Computed values

According to r2SCAN meta-GGA, B2 Ni1 Ru5 Ta2 [P4/mbm] has a 2p-projected electron count per B site in the occupied bands of 2.5 and a band center ε_2p − EF of occupied B states of -4.80 eV. At the r2SCAN meta-GGA level, CrRh12Ir3 [P4/mmm] shows a Cr 3d partial density of states at the Fermi level per eV per Cr atom of 0.88, a Rh 4d partial density of states at the Fermi level per eV per Rh atom of 0.99 and an Ir 5d partial density of states at the Fermi level per eV per Ir atom of 1.07. According to r2SCAN+rVV10, Au1 N1 Sr3 [Pm-3m] has a color coordinate L* of 51, a CIELAB red-green coordinate a* of 7, a b* value of -4 and a chroma C* of 8. At the r2SCAN meta-GGA level, Al3 Co1 Cu1 Hf3 Ir1 [P-6] shows a ΔEf of -0.67 eV per atom.